Simulation summary

Compound	Case	Theory	Remark	Result
Si0.5Ge0.5(100), with OH on each dimer's Si and H on its Ge, on alternate sides of the row	etch step (*Ge)2(*GeH)Si(OH) + HBr(g) → (*Ge)2(*GeH)SiBr + H2O(g) (HBr replacing OH), at the Si that starts bonded to O at 1.66, Ge at 2.39, Ge at 2.39 and Ge at 2.46 Å, whose 1.66 Å bond breaks, 1.22 nm² cell	transition-state theory on HSE06-D3(BJ)//r2SCAN+rVV10	r2SCAN+rVV10 missed its lab check on barriers; one random arrangement of the alloy	log10 of the reaction rate per free site in s⁻¹ from the gas phase at 1 Torr and 25 °C -2.7; log10 of the reaction rate per free site in s⁻¹ from the gas phase at 1 Torr and 250 °C -0.7; log10 of the reaction rate per free site in s⁻¹ from the gas phase at 1 Torr and 600 °C 0.5; decadic logarithm of the barrier-crossing rate constant in s⁻¹ from the adsorbed state at 25 °C 0.3; decadic logarithm of the barrier-crossing rate constant in s⁻¹ from the adsorbed state at 250 °C 5.4; decadic logarithm of the barrier-crossing rate constant in s⁻¹ from the adsorbed state at 600 °C 8.1
(110) surface of silicon with every outermost atom terminated by a single hydrogen atom	etch step (*Si)(*SiH)SiF2 + HF(g) → (*SiH)SiF3 + *SiH (HF breaking the Si-Si back bond; once the site has reacted with 1 HF), lateral cell size: 1.25 nm²	transition-state theory on RPBE//r2SCAN+rVV10	r2SCAN+rVV10 missed its lab check on barriers; a higher saddle may lie on the way	log10 of the reaction rate per free site in s⁻¹ from the gas phase at 1 Torr and 25 °C -18.8; log10 of the reaction rate per free site in s⁻¹ from the gas phase at 1 Torr and 250 °C -9.6; log10 of the reaction rate per free site in s⁻¹ from the gas phase at 1 Torr and 600 °C -4.6
H-covered 4H-SiC(000-1)	reaction SiH4(g) + H* → SiH3* + H2(g) (exchange with a surface group; the molecule's Si atom gives one of its own H atoms to the leaving group, and takes the surface's) at a surface C atom, 0.98 nm² cell	transition-state theory on rev-vdW-DF2//r2SCAN+rVV10	not checked against measurements; a higher saddle may lie on the way; an unconfirmed saddle	log10 of the reaction rate per free site (s⁻¹) from the gas phase at 1 Torr and 1100 °C -0.4; log10 of the reaction rate per free site (s⁻¹) from the gas phase at 1 Torr and 1350 °C 1.1; log10 of the reaction rate per free site (s⁻¹) from the gas phase at 1 Torr and 1600 °C 2.3
α-cristobalite SiO2(101) with 4.9 single silanols per nm²	reaction O-ZrCl3* + H → O-ZrCl2* + HCl (ligand's removal by a hydrogen atom; following O-H* + ZrCl4 → O-ZrCl3* + HCl; the grafted Zr is bonded to one O and one OH of the surface), 1.63 nm² cell	transition-state theory on r2SCAN+rVV10	not checked against measurements; the products lie above the transition state	log10 of the reaction rate per free site (s⁻¹) from the gas phase at 1 Torr and 100 °C 3.4; log10 of the reaction rate per free site (s⁻¹) from the gas phase at 1 Torr and 200 °C 3.8; log10 of the reaction rate per free site (s⁻¹) from the gas phase at 1 Torr and 300 °C 4.1; log10 of the reaction rate per free site (s⁻¹) from the gas phase at 1 Torr and 400 °C 4.3
amorphous InGaZnO4 with 6.9 OH per nm²	reaction O-AlMe(OiPr)* + H2O → O-Al(OH)(OiPr)* + CH4 (co-reactant's ligand exchange; following O-H* + AlMe2(OiPr) → O-AlMe(OiPr)* + CH4; the grafted Al is bonded to two O of the surface), 1.16 nm² cell	transition-state theory on r2SCAN+rVV10	this method missed its lab check on barriers; one patch of a glass that a learned potential made	log10 of the reaction rate per free site in s⁻¹ from the gas at 1 Torr and 200 °C -1.7; log10 of the reaction rate per free site in s⁻¹ from the gas at 1 Torr and 300 °C -1.1; log10 of the reaction rate per free site in s⁻¹ from the gas at 1 Torr and 400 °C -0.6; log k (base 10, s⁻¹) referenced to the adsorbed state, T = 100 °C -3.6; log k (base 10, s⁻¹) referenced to the adsorbed state, T = 200 °C -0.2; log k (base 10, s⁻¹) referenced to the adsorbed state, T = 300 °C 2.0